First-principles data

harmonic transition-state theory on rev-vdW-DF2 run on reaction NiCp(NO)* → Ni(Cp)* + NO* on Si-terminated NiSi2(111) (remark: this method missed its lab check on barriers; the surface itself rearranges) finished: log10 of the backward rate constant in s⁻¹ (300 °C, per site at unit coverages) = 6.3
r²SCAN-D4//ωB97X-D3(BJ) run on gas-phase dissociative electron attachment e⁻ + PdCpF → PdCp⁻ (rearranged) + F (remark: not checked against measurements; a ground state's spin is unsure) finished: thermochemical threshold energy at 0 K = 2.78 eV
r²SCAN+rVV10 run on perovskite-type SrTiO3 in which lanthanum replaces 1 of the strontium atoms and aluminum replaces 1 of the titanium atoms in 4 formula units, lowest arrangement found, (001) film clamped to the lattice of LaNiO3, space group P2, pseudocubic axes a ≤ b (remark: this method missed its lab check; for one orientation of the dopants; r2SCAN+rVV10 missed a lab check of how strain shifts anatase's soft mode; omits the quantum motion that keeps real SrTiO3 non-polar) finished: soft-mode frequency along a = 103 cm-1, soft-mode frequency along b = 114 cm-1, soft-mode frequency along c = 148 cm-1, soft-mode share of the ionic permittivity along a = 0.13, soft-mode share of the ionic permittivity along b = 0.15, soft-mode share of the ionic permittivity along c = 0.62
r²SCAN+rVV10 run on tetragonal (P42/nmc) ZrO2 with Lu on 6.25% of the cation sites and compensating vacancies on 1.56% of the O sites, clamped to the polar phase's (001) plane at -2% biaxial strain, in its own lowest orientation, one quasi-random Zr30Lu2O63 cell finished: mean Bader charge of Lu = 2.23 e, mean Bader charge of Zr = 2.69 e, mean Bader charge of O = -1.35 e
r²SCAN+rVV10 run on polar orthorhombic (Pca21) ZrO2 with Ga on 6.25% of the cation sites and compensating vacancies on 1.56% of the O sites, (111) film at 0% biaxial strain, one quasi-random Zr30Ga2O63 cell finished: mean Born effective charge of Ga = 3.50 e, mean Born effective charge of Zr = 5.34 e, mean Born effective charge of O = -2.65 e
r²SCAN+rVV10 run on HF adsorbed on hydroxylated monoclinic ZrO2(-111), with 4.5 bridging OH per nm², coverage 0.75 per nm², reacted: split into F (on Zr) and H (on O), 1 F-H bond opened (remark: not checked against measurements; other products may be lower) finished: reactive adsorption energy from the gas (negative if exothermic) = -1.77 eV
RPA+rSE@PBEsol//r²SCAN+rVV10 run on EtOH adsorbed on Si(100)-(2×1), with one Cl on each dimer atom, coverage 0.85 per nm², intact (remark: not checked against measurements) finished: adsorption energy (negative if bound) = -0.25 eV
rev-vdW-DF2//r²SCAN+rVV10 run on bare W(110) surface, reaction [C2H3O2]* + HfCp(OMe)3 → OMe* + [C2H3O2]Hf(C5H5)(OMe)2* (HfCp(OMe)3 = (cyclopentadienyl)trimethoxohafnium) at a full inhibitor layer of acetic acid (bound by AcOH → C2H3O2* + ½ H2; 7.4 per nm²), less one molecule per cell,, 1.48 nm² cell (remark: not checked against measurements; from a constrained structure, not a true saddle) finished: transition-state energy (relative to the separated reactants) = 4.80 eV, activation barrier (from the adsorbed state) = 4.99 eV
ωB97M-V//ωB97X-D3(BJ) run on gaseous TaCl(NH2), name: amidochlorotantalum (remark: a ground state's spin is unsure) finished: Ta 6s share of the extra electron's orbital in the relaxed anion = 63 %, Ta 5d share of the extra electron's orbital in the relaxed anion = 29 %, share of the extra electron's orbital in the relaxed anion that lies outside the free atoms' occupied shells = 6 %, root-mean-square radius of the extra electron's orbital in the relaxed anion = 2.3 Å
rev-vdW-DF2 with spin-orbit coupling run on 4-layer WSe2 with AbA BaB AbA BaB stacking, sites lettered from the bottom, anions in capitals (remark: not checked against measurements) finished: valence band maximum relative to the vacuum above (at Γ) = -5.054 eV, share of the valence band maximum on layer 1 from the bottom = 10 %, share of the valence band maximum on layer 2 from the bottom = 40 %, share of the valence band maximum on layer 3 from the bottom = 40 %, share of the valence band maximum on layer 4 from the bottom = 10 %, conduction band minimum relative to the vacuum above (at 0.53 of the way from Γ to K) = -4.067 eV
DFT-r2SCAN run on beta-Si3N4 in P63/m, Ti on Si's site, charge 0 (remark: such values missed their lab check) finished: initial-state N 1s binding-energy shift from the perfect crystal (mean over 2 atoms 1.9 Å from the defect's centre, the 3rd highest in value of 3 sorts there) = -0.34 eV, initial-state N 1s binding-energy shift from the perfect crystal (one atom 1.9 Å from the defect's centre, the 2nd highest in value of 3 sorts there) = -0.22 eV, initial-state N 1s binding-energy shift from the perfect crystal (one atom 1.9 Å from the defect's centre, the highest in value of 3 sorts there) = -0.10 eV, initial-state Si 2p binding-energy shift from the perfect crystal (mean over 2 atoms 3.0 Å from the defect's centre, the lower in value of 2 sorts there) = -0.12 eV, initial-state Si 2p binding-energy shift from the perfect crystal (one atom 3.0 Å from the defect's centre, the higher in value of 2 sorts there) = -0.02 eV, initial-state N 1s binding-energy shift from the perfect crystal (one atom 3.0 Å from the defect's centre) = 0.25 eV
r²SCAN ΔSCF on r²SCAN+rVV10 geometries run on bare, unpassivated (0001) surface of the α polymorph of Al2O3, surface Al atom (bonded to 3 O, and to C of the adsorbate; 0.3 Å above the adsorbate-free surface's top heavy atom) beside reacted CF2 (split into CF (on Al and O) and F (on Al)), coverage 0.73 per nm² (remark: its lab check passed, but had no case like this; other products may be lower) finished: core-level Al 2p3/2 binding-energy shift (relative to the substrate's own line) = 0.24 eV, initial-state part of the Al 2p3/2 shift (relative to the substrate's own line) = -0.07 eV, final-state (screening) part of the Al 2p3/2 shift (relative to the substrate's own line) = 0.31 eV
ωB97M-V//ωB97X-D3(BJ) run on dissociative electron attachment to gas-phase Ga(GeH3)Cl2 producing GaCl2⁻ and GeH3 (remark: not checked against measurements) finished: thermochemical threshold energy at 0 K = -0.32 eV
r²SCAN+rVV10 run on bare, unpassivated (-111) surface of the monoclinic polymorph of HfO2, Si atom (bonded to 2 N and 2 C) of intact adsorbed SiMe2(NMe2)2, coverage 0.76 per nm² (remark: at best metastable, as a reacted form is lower) finished: shortest bond length Si-N = 1.80 Å, longest bond length Si-N = 1.82 Å, shortest bond length Si-C = 1.85 Å, longest bond length Si-C = 1.88 Å, height above the adsorbate-free surface's top heavy atom = 2.3 Å
DFT-r2SCAN run on melt-quenched amorphous InGaZnO4 (quench rate 270 K/ps), In atom (bonded to 5 O; 3.73 Å from the defect) at an O vacancy holding two H (charge +2; as one H on metal and a hydroxyl; the missing O was bonded to 2 In and 1 Ga; nearest metals Ga at 1.8 Å, In at 2.4 Å, Zn at 2.9 Å, In at 3.0 Å and In at 3.7 Å) (remark: not checked against measurements; a learned potential made the glass; without the cell's charged background, about 0.2 eV higher per unit of positive charge; with the core hole its sign may differ) finished: initial-state In 1s binding-energy shift (relative to its element's mean in the defect-free film) = 0.04 eV, initial-state In 1s binding-energy shift (relative to the same atom without the defect) = 0.14 eV
ωB97M-V//ωB97X-D3(BJ) run on gas-phase dissociative ionization e⁻ + ScCl2(OiPr) → ScCl(OiPr) + Cl⁺ + 2 e⁻ (remark: not checked against measurements) finished: thermochemical threshold energy at 0 K = 18.23 eV
DFT-r2SCAN run on P at the Mo(110)/α-Al2O3(0001) coincidence interface with Al-terminated α-Al2O3, one solute atom per 0.77 nm², matched at 11:4 surface cells, rotated by 7.1°, Al2O3 strained by 2.4% and -3.9% (remark: not checked against measurements; an idealized interface, with no sites tried inside the Al2O3; the cell's two interfaces act on each other across the thin layer) finished: segregation energy from a substitutional site in bulk Mo (negative if bound) (most stable site) = -1.42 eV
CCSD(T)//ωB97X-D3(BJ) run on the gas-phase dissociative ionization e⁻ + PH(NMe2) → PH + NMe2⁺ + 2 e⁻ (remark: not checked against measurements; a ground state's spin is unsure; the ion is taken intact, though it has a lower isomer) finished: thermochemical threshold energy at 0 K = 11.84 eV
r²SCAN+rVV10 run on Pca2₁ HfO2 with 18.8% Sn on the cation sites, stress-free, one quasi-random Hf26Sn6O64 cell (remark: not checked against measurements) finished: mean optical permittivity = 4.70
LC-ωPBE-D3(BJ)/SMD//B3LYP-D4 run on aqueous cleavage of the Si-H bond of Si(OSiH3)(SiH3)(OH)-H (a cluster model of silicon with oxygen) by OH⁻, 3 further explicit waters, etchant at 1 mol/L, associative path (remark: this method missed its lab check) finished: Gibbs energy of the reactant complex relative to the separated reactants (25 °C) = -11.2 kJ/mol, Gibbs energy of the first transition state relative to the separated reactants (Si-O forms and 2 H transfers, 25 °C) = 31.9 kJ/mol, Gibbs energy of the first intermediate relative to the separated reactants (adduct, 25 °C) = 3.9 kJ/mol, Gibbs energy of the second transition state relative to the separated reactants (Si-H breaks, 25 °C) = 36.2 kJ/mol, Gibbs energy of the second intermediate relative to the separated reactants (with the bond broken and a new group on the center, 25 °C) = 17.2 kJ/mol, Gibbs energy of the product complex relative to the separated reactants (25 °C) = -95.8 kJ/mol
DD-r²SCAN run on zinc-blende gallium monoarsenide in #216, Ni substitutional on Ga (NiGa), net spin 2 μB at charge -1 and 1 μB at charge -2 (remark: from an extrapolated curve; such barriers missed their lab check, and real ones can be far lower) finished: classical capture barrier from the configuration-coordinate curves (hole capture at charge -2) = 2.40 eV
PBEsol on rescaled r²SCAN cells run on TiN (amorphous), without spin (remark: not checked against measurements; a learned potential made the glass) finished: density = 4.86 g/cm³
ωB97M-V/SMD//B3LYP-D4 with no outer waters run on aqueous conversion of [Ti(C2O4)(OH)3(H2O)]⁻ (distorted octahedral, singlet, ligand bound by 2 carboxyl O) to [Ti(C2O4)(OH)3]⁻ (trigonal bipyramidal, singlet, ligand bound by 2 carboxyl O), balanced by liquid water; ligand, in any protonation state: oxalate (remark: not checked against measurements) finished: standard Gibbs energy change at 25 °C = 4.9 kJ/mol
transition-state theory on r²SCAN+rVV10 run on amorphous SiO2 surface with an OH density of 4.1 nm⁻², reaction [C2H3O2]* + CoCp2 → C5H5* + [C2H3O2]Co(C5H5) (CoCp2 = bis(cyclopentadienyl)cobalt) at a full inhibitor layer of acetic acid (bound by AcOH + OH* → C2H3O2* + H2O; 3.4 per nm²), 1.45 nm² cell, gas at 10 Pa (remark: not checked against measurements; a higher saddle may lie on the way; from a constrained structure, not a true saddle; one patch of a glass that a learned potential made; the slab has a lower form; with estimated vibrations) finished: log10 of the prefactor of the reaction from the adsorbed state in s⁻¹ (250 °C) = 10.9, log10 of the rate constant of the reaction from the adsorbed state in s⁻¹ (250 °C) = -3.6
optB88-vdW//rev-vdW-DF2 run on c-CH2CH2CH2CHCH adsorbed on TiSi(210) with Si termination (cell axes b < c < a) (remark: the same calculation in rev-vdW-DF2 missed its lab check on binding energies) finished: harmonic free energy of adsorption at 10 Pa (200 °C) = 0.36 eV, harmonic free energy of adsorption at 10 Pa (300 °C) = 0.62 eV, harmonic free energy of adsorption at 10 Pa (400 °C) = 0.87 eV
rev-vdW-DF2 on r²SCAN+rVV10 geometries run on Ca adatom on suspended graphene with a double vacancy in which 4 of the edge carbons are substituted by N (remark: the same calculation in r2SCAN+rVV10 missed its lab check) finished: binding energy (at its deepest site, against the free atom, positive if bound) = 6.11 eV, energy relative to the free atom (at the transition state for passing through) = -4.04 eV, energy relative to an adatom on the pristine sheet (at its deepest site) = -5.19 eV, energy relative to an adatom on the pristine sheet (at the transition state for passing through) = -3.13 eV
DFT-r2SCAN run on CuAu-ordered Ga0.5Al0.5As in #115, C substitutional on Al (CAl), an ordered alloy finished: Bader charge of the C atom (defect charge +1) = -0.82 e, Bader charge of the C atom (defect charge 0) = -0.70 e, Bader charge of the C atom (defect charge -1) = -0.92 e
scalar-relativistic r²SCAN run on isolated neutral Si–V atom pair, lowest electronic state found, head-on collision, by centre-of-mass energy (remark: not checked against measurements) finished: distance of closest approach (at 300 eV) = 0.673 Å, distance of closest approach (at 1000 eV) = 0.440 Å, distance of closest approach (at 3000 eV) = 0.288 Å
HSE06-D3//r²SCAN+rVV10 run on atomic F adsorbed on fluorinated rutile TiO2(110), with 5.2 terminal F and 5.2 bridging F per nm², coverage 0.87 per nm² (remark: not checked against measurements; depends on the slab's thickness; the surface is metastable, as it has a lower form; a bond of the surface opens) finished: adsorption energy (negative if bound) = -1.68 eV, adsorption energy (against half a free F2 molecule) = -0.90 eV
ωB97M-V//ωB97X-D3(BJ) run on gas-phase dissociative electron attachment e⁻ + Ru(allyl)2(cod) → Ru(allyl)(cod)⁻ + allyl, cod: 1,5-cyclooctadiene (remark: not checked against measurements) finished: thermochemical threshold energy at 0 K = 1.32 eV
DFT (LDA) run on wurtzite ZnO with 25% Cd on the cation sublattice, stress-free, one quasi-random Zn36Cd12O48 cell, single domain (remark: not checked against measurements; the gap is narrow, which makes responses unsure) finished: piezoelectric constant e33 = 1.44 C/m², piezoelectric constant e31 = -0.70 C/m², piezoelectric constant e15 = -0.56 C/m², piezoelectric constant e31,f of a clamped film = -1.55 C/m²
LAK on r²SCAN geometries run on In-Ga-O in the amorphous phase (In:Ga at. ratio 1:5), Ga atom (bonded to 5 O; to 4 O without the defect; 2.60 Å from the defect) at interstitial H (charge -1; as a hydroxyl; nearest metals Ga at 2.6 Å, Ga at 2.6 Å, Ga at 2.7 Å, Ga at 2.8 Å and Ga at 2.8 Å) (remark: such values missed their lab check; a learned potential made the glass; metals trap two of the electrons, and in HSE06 such forms are almost never as stable as charge +1; includes a lasting rearrangement of the glass) finished: quadrupole coupling C_Q of ⁷¹Ga = -12.4 MHz